Computed values

formula & symmetry & case & method & result & experimental value \\
\hline
Sc2Sr3S6 & #139 & - & PBEsol & volumetric mass density 3.312 g/cm3; average distance from each atom to its closest neighbor 2.557 Å; unit-cell parameter a 4.830 Å; lattice parameter c 23.43 Å; mean Sr–neighbor distance (8 nearest neighbors) 3.217 Å & - \\
TlMo3Te3 (0001) surface & #176 & 6.8 Å slab & PBEsol & average distance from each atom to its closest neighbor 2.762 Å; slab thickness d between the centres of the outermost atoms 4.741 Å; minimum interatomic distance 2.433 Å & - \\
Al7AsSb6 & R3m & neutral Al vacancy (site 2 of 7), 42-atom cell & LDA & maximum local spin moment 0.363 μ_B & - \\
phenacite-type germanium nitride & - & - & r2SCAN & average volume per atom 12.3 Å³/atom & - \\
rutile germanium dioxide (110) surface & - & 12.7 Å slab & HSE06@PBE & theoretical band gap Eg 2.95 eV & bulk GeO2 (rutile, P42/mnm): band gap = 4.68 eV \\
Al5P3As2 (11-20) surface & #160 & 3.9 Å slab & PET-OMAD-S+D3(BJ) (machine-learned potential) & specific surface energy 1.01 J/m2 & - \\
SnGeSe2 & #26 & two-dimensional (2D) nanosheet, number of layers: 1 & HSEsol & theoretical minimum direct band gap 1.684 eV & - \\
Si2CGe & #156 & nitrogen atom occupying a carbon lattice site (site 3 of 4), 1 out of 12 & PBE & unit-cell parameter a 3.517 Å; lattice parameter c 23.65 Å; mean distance between the dopant and its 4 nearest neighbours 2.089 Å; volume change per atom 1.043 % & - \\